Computed values

GeSi4C5 [I-4m2] by GFN1-xTB (tight binding) -> polycrystalline shear modulus in the Voigt-Reuss-Hill approximation 131.7 GPa, Young's modulus (Voigt–Reuss–Hill average) 323.1 GPa, elastic constant C11 396.5 GPa, elastic constant C12 57.43 GPa, elastic constant C13 136.0 GPa
ZrS2 [Fd-3m] by DFT (r2SCAN) -> polycrystalline shear modulus in the Voigt-Reuss-Hill approximation 30.05 GPa, Young's modulus (Voigt–Reuss–Hill average) 73.58 GPa, elastic constant C11 72.60 GPa, elastic constant C12 30.38 GPa, elastic constant C44 38.08 GPa
MgRuAl [Pmmm] by PET-OMat-S (machine-learned potential) -> polycrystalline shear modulus in the Voigt-Reuss-Hill approximation 43.44 GPa, Young's modulus (Voigt–Reuss–Hill average) 112.8 GPa, Poisson's ratio (Voigt–Reuss–Hill average) 0.299, polycrystalline P-wave velocity 5.767 km/s, polycrystalline shear wave velocity 3.090 km/s, θD from elastic constants 388.2 K
Ag2ZnSiS2Se2 [Fmm2] by PET-OMat-S (machine-learned potential) -> polycrystalline shear modulus in the Voigt-Reuss-Hill approximation 21.23 GPa, Young's modulus (Voigt–Reuss–Hill average) 56.53 GPa, Poisson's ratio (Voigt–Reuss–Hill average) 0.331, polycrystalline P-wave velocity 4.193 km/s, polycrystalline shear wave velocity 2.107 km/s, θD from elastic constants 247.2 K